Calculated properties

Formula  Space group  Case  Theory  Remark  Average phonon-defect scattering rate at 2 THz due to the mass difference only [ns⁻¹]  Average phonon-defect scattering rate at 3 THz due to the mass difference only [ns⁻¹]  Average phonon-defect scattering rate at 4 THz due to the mass difference only [ns⁻¹]  Average phonon-defect scattering rate at 6 THz due to the mass difference only [ns⁻¹]  Average phonon-defect scattering rate at 8 THz due to the mass difference only [ns⁻¹]  Average phonon-defect scattering rate at 12 THz due to the mass difference only [ns⁻¹]
alpha-aluminium oxide  -  sodium-on-aluminum substitution, defects of charge -2 at 1 × 10²⁰ cm⁻³, no scattering by free electrons or holes  r2SCAN + T-matrix and Boltzmann transport  this method missed its lab check on dopants that give free carriers  0.0015  0.0083  0.029  0.21  1.2  2.3
4H-silicon carbide  P6<sub>3</sub>mc, #186  zinc-on-carbon substitution, 4H structure, hexagonal C lattice site, charge-neutral, spin moment 2 μ<sub>B</sub> per defect, 1×10²⁰ defects per cm³  HSE06 (partly with r2SCAN force constants) + T-matrix and Boltzmann transport  the same calculation in r2SCAN missed its lab check; leaves out scattering by the defect's spin or reorientation; from a small supercell, whose images affect the defect strongly  0.29  1.8  7.8  120  120  56